Calculated properties

| Compound | Space group | Theory | Superconducting temperature by isotropic Eliashberg theory [K] |
|---|---|---|---|
| LiMgRhSn | F-43m | isotropic Eliashberg theory in PBEsol | 0.0 |
| strontium gallium germanide Sr2GaGe | Amm2, No. 38 | isotropic Eliashberg theory in PBEsol | 0.0 |